Computed values

Si, Zn-B pair (Zn_Si–B_Si), charge 0, spin 1/2, about Cs symmetry, nucleus: Si with 4 Si at 2.35 to 2.36 Å, 3.79 Å from the atom with the most spin, mean of 2 alike; HSE06 (remark: the ground state is unsure; probably depends on the cell's size; the isotropic part lacks core polarization); isotropic part of the ²⁹Si hyperfine tensor: -5.17 MHz; anisotropic HF interaction constant b for ²⁹Si (defined by A∥ = a + 2b): -2.71 MHz